Simulation summary

* tetragonal C2 Cu1 K1 (P4/mmm): PET-MAD-S 1.6+D3(BJ) (machine-learned potential) bulk modulus B0 36 GPa
* BaSrGa6Al2 (Pmn21), 2 + 2 superlattice: MACE-MPA-0 (machine-learned potential) bulk modulus B0 46 GPa
* galena (PbS) (Fm-3m): PBEsol bulk modulus B0 60 GPa [measured: bulk modulus 62.8 GPa (rocksalt (B1))]
* tetragonal Au1 Hf1 Ni1 Si2 (I-4m2): PET-OMat-S (machine-learned potential) bulk modulus B0 156 GPa
* trigonal Cd1 Hg1 Te2 (P3m1), 3/3 superlattice: PET-OMat-S+D3(BJ) (machine-learned potential) bulk modulus B0 41 GPa
* orthorhombic Co1 Pt1 Rh1 W1 (Pma2), 2/2 superlattice: SevenNet-0 (machine-learned potential) bulk modulus B0 259 GPa
* monoclinic As2 Nb2 Si1 Sn1 (P2_1/m), 2/2 superlattice: PET-OMat-S (machine-learned potential) bulk modulus B0 127 GPa
* rhombohedral Ga2 O5 Zn2 (R3m): MACE-MPA-0 (machine-learned potential) bulk modulus B0 155 GPa